Within harmonic transition-state theory on r2SCAN+rVV10//rev-vdW-DF2, the reaction N2H4* → 2 NH2* on Ru(0001) precovered with 1.3 chd per nm² (1.59 nm² cell, chd: 1,3-cyclohexadiene) (remark: the same calculation in rev-vdW-DF2 missed its lab check on clean surfaces' barriers; the search may have missed a lower arrangement of the layer; any barrier to entering the layer is left out) is found to have a base-10 logarithm of the reaction probability per incident gas molecule at 300 °C, if not blocked by the layer of 0.0.
Within harmonic transition-state theory on r2SCAN+rVV10//rev-vdW-DF2, the reaction MoH2Cp2* → MoHCp2* + H* on Mo(321) precovered with 10.8 NH per nm² (slab cell with a surface area of 1.67 nm²) (remark: the same calculation in rev-vdW-DF2 missed its lab check on clean surfaces' barriers; no saddle, as the path falls straight to the products; may be too fast, as any rise to the separated fragments isn't counted) is found to have a base-10 logarithm of the reaction probability per incident gas molecule at 300 °C, if not blocked by the layer of 0.0.